Computed values

According to DFT-r2SCAN, a SrCu2As2(100) slab in I4/mmm (6.2 Å film) has a density of states within about 0.2 eV of the Fermi level of 0.367 states/eV per atom. At the DFT-PBEsol level, the (10-11) surface of Ag4Al in R-3m (7.5 Å film) shows a density of states within about 0.2 eV of the Fermi level of 0.236 states/eV per atom. At the DFT (LDA) level, TiSnSe4 in C2/m shows a density of states within about 0.2 eV of the Fermi level of 0.346 states/eV per atom. According to PBE+D3(BJ), a thin (100)-oriented layer of SrSnP (about 9 Å thick (on the ordered crystal's own axes)) has a density of states within about 0.2 eV of the Fermi level of 0.332 states/eV per atom.